Simulation summary

## Al3 Mg2 Mn1 (space group R-3m, rhombohedral)
r2SCAN meta-GGA results
volume: 17 Å³/atom

## Ga1 O2 Ta1 (space group P-6m2, hexagonal)
r2SCAN meta-GGA results
volume: 13 Å³/atom

## Cu1 In1 O1 (space group P3, trigonal)
r2SCAN meta-GGA results
volume: 13 Å³/atom

## Ti5N4 (space group I4/m), no spin
r2SCAN meta-GGA results
volume: 10 Å³/atom